compound, symmetry, system, theory, remark, result
D019 Fe3Ga, P63/mmc, "(10-10) surface, 4.4 Å film", HSEsol, -, E_vac − E_F 4.7 eV
vanadium chromium carbide (V5CrC4), "Cm, no. 8", -, PBEsol, -, ΔE_f -0.5 eV atom⁻¹
Sr2N2Cl, "C2/c, no. 15", -, HISS, -, density of states N(E) averaged over approximately E_F ± 0.4 eV 0.135 states/eV per atom
intermetallic PtAu2Zn, "P4/mmm, no. 123", -, LDA, -, density of states N(E) averaged over approximately E_F ± 0.4 eV 0.192 states/eV per atom
BaNb6AgO9, Pmm2, middle pair, optPBE-vdW, doubtful: it includes the strain energy of another functional's geometry, pair binding energy (negative = bound) -0.066 eV
intermetallic Ti6PtSn2, "P-62m, no. 189", "Pb(Sn) center, 1 of 6 replaced", rMS-RPBEl, -, density of states N(E) averaged over approximately E_F ± 0.4 eV 1.035 states/eV per atom
tungsten dichloride dioxide, -, "S(Cl) center in a sheet, x_S = 12.5%", PBEsol, -, out-of-plane distance between the outermost atoms 4.573 Å; mean nearest-neighbor distance d_NN of the dopant site 2.289 Å; areal strain based on area per atom -1.545 %
intermetallic VMnAl2, "P4/mmm, no. 123", -, LDA, -, density of states N(E) averaged over approximately E_F ± 0.4 eV 0.778 states/eV per atom; spin polarisation in the vicinity of the Fermi level -3.27 %; maximum site-projected spin moment 2.154 μB